LDA predicts that BiOF [R-3m] has a structural energy difference relative to the P4/nmm form of 11.80 meV atom⁻¹.
PBE+D3(BJ) predicts that WS3 [P-42_1m] has a structural energy difference relative to the P4/nmm form of -111.0 meV atom⁻¹.
LDA gives FeSe [Fm-3m] (remark: not the ground state; doubtful: it includes the strain energy of another functional's geometry) a structural energy difference relative to the P4/nmm form of 478.1 meV atom⁻¹.
optB88-vdW gives SnO [F-43m] a structural energy difference relative to the P4/nmm form of 470.6 meV atom⁻¹.
PBE gives InBi [P6_3/mmc] (remark: doubtful: it includes the strain energy of another functional's geometry) a structural energy difference relative to the P4/nmm form of 87.02 meV atom⁻¹.
TPSS gives ZrAg [R-3m] (remark: doubtful: it includes the strain energy of another functional's geometry) a structural energy difference relative to the P4/nmm form of 234.1 meV atom⁻¹.
r2SCAN gives cubic YOF [F-43m] a structural energy difference relative to the P4/nmm form of 30.22 meV atom⁻¹.
PET-OMat-S (machine-learned potential) predicts that hexagonal WO3 [P6/mmm] has a structural energy difference relative to the P4/nmm form of 3.25 meV atom⁻¹.
SevenNet-0 (machine-learned potential) gives NiSe [F-43m] (remark: doubtful: it includes the strain energy of another functional's geometry) a structural energy difference relative to the P4/nmm form of -63.41 meV atom⁻¹.
EAM (force field) gives L10 NiFe [P4/mmm] a structural energy difference relative to the P4/nmm form of -77.10 meV atom⁻¹.